Computed values

| crystal | symmetry | theory | modulus of elasticity in shear [GPa] | Young's modulus [GPa] | Poisson coefficient | density ρ [g cm⁻³] | bulk modulus B [GPa] | elastic anisotropy index Aᵁ |
|---|---|---|---|---|---|---|---|---|
| La4Te7 (lanthanum telluride) | P-42m | r2SCAN+rVV10 | 28.6 | 73.1 | 0.28 | 6.52 | 54.5 | 0.10 |
| AgIn(SO4)2 | C2/m | DFT-r2SCAN | 21.8 | 55.8 | 0.28 | 4.24 | 30.7 | 2.2 |
| Mg2AuGa | P4/mmm | DFT-r2SCAN | 23.0 | 62.2 | 0.35 | 7.29 | 70.1 | 5.5 |
| glaserite-type K3LuV2O8 | - | DFT-r2SCAN | 29.2 | 73.7 | 0.26 | 3.89 | 50.4 | 1.8 |
| Li-In compound Li3In2 | R-3m | DFT-r2SCAN | 25.7 | 61.7 | 0.20 | 4.39 | 33.9 | 2.7 |
| CaPdP (calcium palladium phosphide) | Pmc21 | DFT-r2SCAN | 44.8 | 115 | 0.28 | 4.96 | 85.8 | 1.0 |
| BiInS2 (bismuth indium sulfide) | R-3m | r2SCAN+rVV10 | 22.8 | 57.9 | 0.27 | 6.30 | 40.2 | 2.9 |
| Tb-Ir-In compound TbIrIn | P-62m | DFT-r2SCAN | 38.0 | 103 | 0.36 | 12.1 | 120 | 0.24 |
| Hf3Fe4P4 (hafnium iron phosphide) | Immm | DFT-r2SCAN | 87.5 | 224 | 0.28 | 9.62 | 166 | 0.58 |
| Hf-Ta-Ir compound HfTaIr6 | P4/mmm | DFT-r2SCAN | 201 | 499 | 0.24 | 20.9 | 325 | 0.39 |
| SnAsSe3 | P63mc | r2SCAN+rVV10 | 17.2 | 45.3 | 0.31 | 5.84 | 37.5 | 0.61 |
| La2Ni4PtGe3 (lanthanum nickel platinum germanide) | P-4m2 | DFT-r2SCAN | 35.1 | 96.4 | 0.37 | 8.94 | 127 | 0.58 |
| La3 N3 Pd2 Si2 | I4/mmm | DFT-r2SCAN | 62.9 | 164 | 0.30 | 7.04 | 135 | 0.41 |
| ScFeP (scandium iron phosphide) | P-62m | DFT-r2SCAN | 96.3 | 231 | 0.20 | 5.16 | 129 | 0.17 |
| CrZr2S4 (chromium zirconium sulfide) | C2/m | DFT-r2SCAN | 46.4 | 114 | 0.22 | 4.45 | 67.9 | 0.45 |
| Nb4GaSnC2 (niobium gallium tin carbide) | P-6m2 | DFT-r2SCAN | 95.4 | 243 | 0.27 | 8.00 | 178 | 0.32 |